{"formula": "AuPtPd2Sc4", "sg": "R-3m", "case": "197Au Mössbauer spectrum", "xc": "r²SCAN", "quadrupole splitting ΔEQ of Au [mm/s]": -0.06, "principal component of the electric field gradient at the gold site [×10²¹ V/m²]": -0.59, "asymmetry parameter η of the Au EFG tensor": 0.00}
{"formula": "Ga2AuPd7", "sg": "I4/mmm", "case": "197Au Mössbauer spectrum", "xc": "r²SCAN", "quadrupole splitting ΔEQ of Au [mm/s]": 0.05}